{"compound": "Br2Cl4Cs2Hf", "space_group": "C2/m", "system": "+3% (100) biaxial strain", "method": "r2SCAN", "static dielectric constant": 7.2}
{"compound": "MgMoN2", "space_group": "P63/mmc", "method": "AM05", "static dielectric constant": 15.3}
{"compound": "BaMgCO3F2", "space_group": "P63/m", "method": "PBEsol", "static dielectric constant": 12.0}
{"compound": "Mg3O8V2", "space_group": "Cmce", "system": "uniaxial strain ε = +3.6% along [001]", "method": "r2SCAN", "static dielectric constant": 9.5, "measured": "unstrained Mg3O8V2 (Cmce): static permittivity = 9.4 (ceramic, microwave frequency)"}
{"compound": "AsLaO4", "space_group": "I41/amd", "method": "PBEsol", "static dielectric constant": 11.2}
{"compound": "BeCl4Li2", "space_group": "I-42m", "system": "lattice fixed to that of BeLi2Br4", "method": "PBEsol", "static dielectric constant": 5.6}
{"compound": "AlBO4Zn", "space_group": "I-4", "system": "-0.8% (001) biaxial strain", "method": "PBEsol", "static dielectric constant": 7.0}
{"compound": "F6PbZn", "space_group": "R-3", "method": "r2SCAN", "static dielectric constant": 7.3}